1. CsRb2CeI8 (space group P2/m): r2SCAN+rVV10 N_5d(EF) of Ce in states/(eV·Ce atom) 0.00, N_4f(EF) of Ce in states/(eV·Ce atom) 3.95, N_5p(EF) of I in states/(eV·I atom) 0.033
2. AcSbS (space group #129): r2SCAN+rVV10 actinium 6d occupation number per atom 1.9, actinium 5f occupation number per atom 0.4, Ac 5f-band center vs. EF (occupied states) -2.82 eV, antimony 5s occupation number per atom 1.6, Sb 5s-band center vs. EF (occupied states) -9.05 eV, antimony 5p occupation number per atom 3.3
3. ZrIn5 (space group P4/mmm): r²SCAN reflectivity at 450 nm 78 %, reflectivity at 550 nm 75 %, reflectivity at 633 nm 72 %, reflectivity at 650 nm 73 %
4. Cu₂KP₂S₆ (space group #12): r2SCAN+rVV10 convex hull distance ΔE_hull 73 meV/atom, cohesive energy of the solid 3.65 eV/atom, density ρ 2.69 g/cm3
5. RhSb (space group #194): r²SCAN Rh–Sb nearest-neighbor distance 2.69 Å
6. Ir₅RhSc₆ (space group #65), 193Ir nuclear gamma resonance (NGR) spectrum: r²SCAN mean IS (vs. metallic Ir) 1.15 mm/s
7. PbCa₂Rb₃Br₉ (space group #164): r2SCAN+rVV10 electron effective mass for density of states calculations 0.98 m0, conduction band effective density of states Nc at 300 K 2.4e+19 per cm³, energy separation to the next conduction band 0.09 eV, hole eff. mass 5.3 m0, density of states effective mass of holes 8.1 m0, effective density of states for holes at T = 300 K 5.8e+20 per cm³
8. CrMoB (space group #62): r²SCAN V/N 10.7 Å³/atom
9. SnCaS₃ (space group #148): r2SCAN shifted to the HSE06 gap n(0) 2.45, high-frequency dielectric constant 5.99, RI at 589 nm 2.63, zero-frequency electronic birefringence Δn(0) 0.059, Δn(589 nm) 0.077, Abbe number 8.8
10. AuMn (space group #123): r²SCAN Mn–Au nearest-neighbor distance 2.78 Å
11. Al₂CoLa (space group #63): r²SCAN Re(ε) at 633 nm 1.5, imaginary permittivity ε″ at 633 nm 21
12. Hf3C2O (space group C2/m): r²SCAN ρλ along the worst axis 20.7 ×10⁻¹⁶ Ω m²
13. Fe₅Mn (space group #65): r²SCAN (remark: metallic, and in good metals electrons carry most of the heat) B/G 2.36, vl 5.57 km s⁻¹, transverse speed of sound 2.90 km s⁻¹, Debye sound velocity vD 3.25 km s⁻¹, Debye temperature TD 419 K, minimum lattice contribution to the thermal conductivity 1.2 W/m·K
14. GdS₂ (space group #14): r²SCAN average net Bader charge per Gd atom 1.93 e, average net Bader charge per S atom -0.97 e
15. Au₄AgBa₂Si₃ (space group #115): r²SCAN formation energy -0.46 eV/atom
16. In₆ScLa (space group #123): r²SCAN shortest In–In bond length 3.18 Å, Sc–In nearest-neighbor distance 3.18 Å, La–In nearest-neighbor distance 3.29 Å
17. VMgAgO₄ (space group #82): r²SCAN B/G 3.92, vl 4.63 km s⁻¹, transverse speed of sound 2.02 km s⁻¹, Debye sound velocity vD 2.28 km s⁻¹, Debye temperature TD 272 K, minimum lattice contribution to the thermal conductivity 0.78 W/m·K
18. GaZnPdIr (space group #99): r²SCAN spectral extent of optical hyperbolicity 0.00 eV, interband ε2 averaged over 800–2500 nm 19
19. Ni14PtAu (space group Amm2): r²SCAN average net Bader charge per Ni atom 0.07 e, average net Bader charge per Pt atom -0.58 e, average net Bader charge per Au atom -0.46 e
20. PbMnCl6 (space group C2/c): r2SCAN+U+rVV10 mean Pb Bader volume 22.5 Å^3, mean Mn Bader volume 8.3 Å^3, mean Cl Bader volume 27.4 Å^3
21. Al₁₁FeCa (space group #12): r²SCAN elastic modulus c46 -4.0 GPa
22. C₁₀H₁₀N₄S (space group #2): r2SCAN+rVV10 hole effective mass at 7° from [011̄] 1.4 m0, hole effective mass at 12° from [111] 6.7 m0, hole effective mass at 12° from [11̄0] 10 m0
23. Ca(PF6)F (space group P-1): r²SCAN B/G 2.58, vl 4.61 km s⁻¹, transverse speed of sound 2.33 km s⁻¹, Debye sound velocity vD 2.61 km s⁻¹, Debye temperature TD 342 K, minimum lattice contribution to the thermal conductivity 1.0 W/m·K
24. Pt₂PdBaSi₂ (space group #164): r²SCAN V/N 19.7 Å³/atom
25. In₅Ag₂Sr (space group #71): r²SCAN Im ε_inter at ħω = 0.5 eV 44, Im ε_inter at ħω = 0.75 eV 52, Im ε_inter at ħω = 1 eV 68, Im ε_inter at ħω = 1.25 eV 59, Im ε_inter at ħω = 1.5 eV 46, Im ε_inter at ħω = 2 eV 23
26. dolomite (CaMgC₂O₆): r²SCAN B/G 2.08, vl 7.52 km s⁻¹, transverse speed of sound 4.07 km s⁻¹, Debye sound velocity vD 4.54 km s⁻¹, Debye temperature TD 615 K, minimum lattice contribution to the thermal conductivity 1.8 W/m·K; vs experiment: longitudinal speed of sound 7.34 km/s (dolomite), transverse speed of sound 3.96 km/s (dolomite, isotropic polycrystalline average), Debye temperature 602.5 K (single crystal, 298 K, from elastic constants, Hill average from single-crystal elastic constants, ultrasonic pulse)
27. Mg4In5Bi2 (space group P-1): r²SCAN total DOS at the Fermi energy calculated with SOC 0.40 per eV per atom
28. Mn₂TlKBr₆ (space group #15): r2SCAN+U+rVV10 Mn spin moment magnitude (with SOC) 4.40 μB
29. VHfCAs (space group #164): r²SCAN reflectivity at 450 nm 43 %, reflectivity at 550 nm 49 %, reflectivity at 633 nm 53 %, reflectivity at 650 nm 54 %
30. HfP2S6 (space group Fdd2): r2SCAN + SOC spin-orbit-induced spin splitting in the valence band 6 meV, conduction-electron spin splitting 4 meV
31. CrRbP₂Se₄S₃ (space group #5): HSE calculated bandgap 2.60 eV
32. Eu2Pt2In (space group C2/c): r²SCAN μ_0M_s 1.37 T, degree of spin polarisation at the Fermi energy 53 %